Calculated properties

r2SCAN ΔSCF predicts that a Ti atom (bonded to 6 N at 1.98 to 2.37 Å; bonded to the added N; in the electrode's outer plane) at N on O's site (1.9 Å into the amorphous SiO2 from the electrode's outer plane) in a stack of TiN(001)–amorphous SiO2–TiN(001) junction with O added at an areal density of 1.7 nm⁻² (remark: atoms' shifts narrowly missed their lab check; one small model of the interface) has a Ti 2p3/2 XPS peak position in binding energy (EF = 0, calibrated to one measured peak) of 455.35 eV and a Ti 2p binding energy shift with respect to the average peak position within the electrode without the defect of 0.25 eV.

HSE06 hybrid DFT gives a zinc substitutional on yttrium (ZnY) in cubic yttrium(III) oxide (charge +1, spin 1, on the Y site with 6 O at a mean 2.28 Å, about C2 symmetry, nucleus: Y with 6 O at 2.24 to 2.33 Å, 2.26 Å from the atom with the most spin, mean of 2 alike) (remark: a lower, rearranged state exists; the isotropic part lacks core polarization) a ⁸⁹Y isotropic hyperfine coupling constant of 4.17 MHz and an A_dip(⁸⁹Y) (A∥ = A_iso + 2A_dip) of 0.08 MHz.

B3LYP-D4/C-PCM with no outer waters predicts that [Sn(C2H8N2)(OH)]+ (solvent: water) (distorted trigonal pyramidal, singlet, ligand bound by 2 amine N; ligand, in any protonation state: ethylenediamine) has a highest ν_harm of 3794 cm-1.

RPBE at r2SCAN's lattice predicts that the magnesium–phosphorus complex (MgIn–PIn) in indium monophosphide (charge 0, C1 symmetry, local vibrational mode: the 2nd highest of 12 found about its light atoms) (remark: further local modes may be missing) has a harmonic vibrational frequency (64-site supercell, single k-point) of 380 cm-1.

PBEsol ΔSCF on r2SCAN+rVV10 geometries predicts that an Al atom (in C4H13AlNO; bonded to H, O and N, and to 3 O of the surface) of the adsorbed product of the step O-AlH2(NEtMe2)* + H2O → O-AlH(OH)(NEtMe2)* + H2 (earlier: AlH3(NEtMe2) binds at O-H and loses H as H2) on hydroxyl-terminated α-Al2O3(0001) at a bridging OH coverage of 15.3 nm⁻² (coverage = 0.73/nm2) (remark: not checked against measurements; the product may have lower forms) has a core-level Al 2p3/2 binding-energy shift (relative to Al bonded to 3 H and N in gaseous AlH3(NEtMe2)) of -1.18 eV.

HSE06 hybrid DFT predicts that a lanthanum substitutional on zirconium (LaZr) in ordered Hf0.5Zr0.5O2 [Pc, monoclinic] (overall spin moment 1 μB when the defect charge is 0, 0 μB when it is -1) (remark: the same atoms are lower as another defect; the host also self-traps holes; such energies were too low in their lab check) has an optical ionization energy (vertical) for hole detrapping from charge 0 of 2.32 eV.

RPBE//rev-vdW-DF2 gives the reaction RuH2(PF3)4* → RuH(PF3)4* + H* on Ru(0001) precovered with 5.7 CO per nm² (1.59 nm² cell) (remark: it may split as it lands; the reactant is unbound in this method, so this means little) an activation barrier relative to the adsorbed reactant of 0.16 eV.

rev-vdW-DF2 predicts that SiH2Cl adsorbed on Si-terminated tetragonal WSi2(112) precovered with 4.8 CH3 per nm² (1.24 nm² cell) (remark: this method missed its lab check on clean surfaces; the surface itself rearranges; the layer rearranges into a higher form than its reference, and a lower one may exist) has a formation energy taking SiH4(g), HCl(g) and H2(g) as reference states of -0.86 eV and a change in adsorbate binding energy from the clean surface (positive = weakened, negative = strengthened) of 0.84 eV.